Within r²SCAN, a neutral Pd-on-Hf antisite defect (site 1 of 3) in PdCo4Hf5 (space group P4/mmm) (supercell size: 40 atoms) (remark: doubtful) is found to have a net spin magnetization integrated over the cell of 12.74 μB.
Mn-site Ag in tau-manganese aluminum (space group P4/mmm) (site fraction 1/16) was studied in vdW-DF2 (remark: doubtful), where its net spin magnetization integrated over the cell equals 33.34 μB.
Within EV93, Fe substituting for Se (site 1 of 2) in epsilon-InSe (space group P-6m2) (1 in 16) is found to have a net spin magnetization integrated over the cell of 2.004 μB and a max. atomic spin moment ms of 2.700 μB.
Pt substituting for Sn in Ag2ZnSnS4 (space group I-42m) (1 in 4) was studied in r²SCAN (remark: doubtful), where its net spin magnetization integrated over the cell equals 0.444 μB and its max. atomic spin moment ms equals 0.054 μB.
Within N12, Sb-site Sn (site 3 of 4) in InNa3Sb2 (space group P21/c) (site fraction 1/16) (remark: doubtful) is found to have a net spin magnetization integrated over the cell of 0.319 μB and a max. atomic spin moment ms of 0.046 μB.
Within DFT-LDA, Li-site Mg in LiO (lithium peroxide) (space group C2/m) (site fraction 1/24) is found to have a net spin magnetization integrated over the cell of 1 μB and a max. atomic spin moment ms of 0.445 μB.
Within PBEsol+SOC, Ge-site Co in GeS2 (germanium disulfide) (space group P42/nmc) (site fraction 1/8) (remark: doubtful: the moment doesn't fit the electron count, so bands are partly filled on this k-mesh) is found to have a net spin magnetization integrated over the cell of 3.217 μB, a max. atomic spin moment ms of 1.851 μB and a max. abs. orbital moment on a single atom of 0.068 μB.
Fe substituting for V in lacunar spinel V4GaSe8 (space group F-43m) (6.25% Fe) was studied in HSE (remark: doubtful), where its net spin magnetization integrated over the cell equals 17 μB and its max. atomic spin moment ms equals 1.542 μB.
The neutral U vacancy in UO2 (uranium dioxide) (space group Fm-3m) (supercell size: 24 atoms) was studied in r²SCAN, where its net spin magnetization integrated over the cell equals 10 μB and its max. atomic spin moment ms equals 1.613 μB.
Within r²SCAN, In substituting for Sn (next to 5 S and 1 Te) in Sn4S6SeTe (space group Cm) (1 in 8) is found to have a net spin magnetization integrated over the cell of 1 μB and a max. atomic spin moment ms of 0.410 μB.
Within r²SCAN, Ga-site Ge (site 2 of 3) in AlGa2Ag3Se6 (space group I-4) (site fraction 1/4) (remark: doubtful: the moment doesn't fit the electron count, so bands are partly filled on this k-mesh) is found to have a net spin magnetization integrated over the cell of 0.768 μB and a max. atomic spin moment ms of 0.116 μB.
Within DFT-LDA, a neutral interstitial H atom in SnLiRbF6 (space group P312) (supercell size: 27 atoms) is found to have a net spin magnetization integrated over the cell of 1 μB and a max. atomic spin moment ms of 0.366 μB.
Within HSE, Be-site Al in ordered Na0.5Li0.5BeP (space group P-3m1) (site fraction 1/8) (remark: doubtful) is found to have a net spin magnetization integrated over the cell of 0.000 μB and a max. atomic spin moment ms of 0.000 μB.
The neutral Sb vacancy (site 1 of 2) in Al5GaAs4Sb2 (space group P3m1) (supercell size: 48 atoms) was studied in r²SCAN (remark: doubtful), where its net spin magnetization integrated over the cell equals 1 μB and its max. atomic spin moment ms equals 0.146 μB.
The neutral Mg vacancy (site 1 of 3) in ordered Mg0.375Cd0.125Zn0.5O (space group P3m1) (supercell size: 48 atoms) was studied in r2SCAN+rVV10 (remark: doubtful: the moment doesn't fit the electron count, so bands are partly filled on this k-mesh), where its net spin magnetization integrated over the cell equals 1.694 μB and its max. atomic spin moment ms equals 0.311 μB.
Within r²SCAN, Ba-site Sc in 2H-barium nickelate (space group P63/mmc) (site fraction 1/6) is found to have a net spin magnetization integrated over the cell of 1 μB and a max. atomic spin moment ms of 0.836 μB.
Within r2SCAN+D3(BJ)-ATM, Ga-site Ge (site 2 of 5) in ordered In0.375Ga0.625P0.875As0.125 (space group Cm) (site fraction 1/10) (remark: doubtful: the moment doesn't fit the electron count, so bands are partly filled on this k-mesh) is found to have a net spin magnetization integrated over the cell of 0.553 μB and a max. atomic spin moment ms of 0.088 μB.
The neutral Al vacancy (next to 4 As) in Al6PAs5 (space group C222) (supercell size: 48 atoms) was studied in DFT-LDA (remark: doubtful: the moment doesn't fit the electron count, so bands are partly filled on this k-mesh), where its net spin magnetization integrated over the cell equals 0.750 μB and its max. atomic spin moment ms equals 0.119 μB.
Within r2SCAN+D3(BJ)-ATM, W-site Ta in HfW2O8 (hafnium tungstate) (space group P-3m1) (site fraction 1/6) is found to have a net spin magnetization integrated over the cell of 1 μB and a max. atomic spin moment ms of 0.587 μB.
Fe substituting for Cu in chalcopyrite CuInSe2 (space group I-42d) (25% Fe) was studied in r2SCAN+rVV10, where its net spin magnetization integrated over the cell equals 3.042 μB and its max. atomic spin moment ms equals 2.901 μB.
Within r²SCAN, O-site P in LiH2OCl (space group Pmma) (site fraction 1/8) is found to have a net spin magnetization integrated over the cell of 1 μB.
Within r²SCAN, Sn-site Ga in SnMnAg2S4 (space group I-4) (site fraction 1/4) (remark: doubtful) is found to have a net spin magnetization integrated over the cell of 0.000 μB and a max. atomic spin moment ms of 4.217 μB.
Co substituting for Zr in ZrGeO4 (space group I41/a) (25% Co) was studied in AM05, where its net spin magnetization integrated over the cell equals 5 μB and its max. atomic spin moment ms equals 3.033 μB.
Within vdW-DF-cx, Cd substituting for Mn in LaMnO3 (space group Pnma) (1 in 8) is found to have a net spin magnetization integrated over the cell of 27 μB and a max. atomic spin moment ms of 3.785 μB.
Within PBEsol+SOC, Ti substituting for Sc in Mg2ScTaO6 (space group R3) (1 in 4) is found to have a net spin magnetization integrated over the cell of 0.991 μB, a max. atomic spin moment ms of 0.711 μB and a max. abs. orbital moment on a single atom of 0.012 μB.
Within GGA-PBEsol, Ag-site Cr in chalcopyrite silver aluminum telluride (site fraction 1/8) is found to have a net spin magnetization integrated over the cell of 5 μB and a max. atomic spin moment ms of 4.031 μB.
Within GGA-PBEsol, O-site P (site 4 of 5) in RbLaW2O8 (rubidium lanthanum tungstate) (space group C2/m) (site fraction 1/16) is found to have a net spin magnetization integrated over the cell of 1 μB.
A neutral interstitial F atom in NaNbO3 (sodium niobate) (space group R3c) (supercell size: 40 atoms) was studied in GGA-PBEsol, where its net spin magnetization integrated over the cell equals 1 μB and its max. atomic spin moment ms equals 0.448 μB.
Within r2SCAN+rVV10, Ir substituting for Si in orthorhombic SiS2 (space group Ibam) (1 in 16) is found to have a net spin magnetization integrated over the cell of 1 μB and a max. atomic spin moment ms of 0.427 μB.
Within vdW-DF-cx, a neutral Na-on-Si antisite defect in LiNaSiH6 (space group P312) (supercell size: 72 atoms) (remark: doubtful) is found to have a net spin magnetization integrated over the cell of 0.333 μB and a max. atomic spin moment ms of 0.015 μB.
Within r²SCAN, Hf-site Cr in cubic hafnium(IV) nitride (space group I-43d) (site fraction 1/12) is found to have a net spin magnetization integrated over the cell of 2 μB and a max. atomic spin moment ms of 2.031 μB.
Within DFT-LDA, O-site P (3-fold site) in BiMg2AsO6 (space group Cmcm) (dopant: P, 4.17%) is found to have a net spin magnetization integrated over the cell of 1 μB and a max. atomic spin moment ms of 0.721 μB.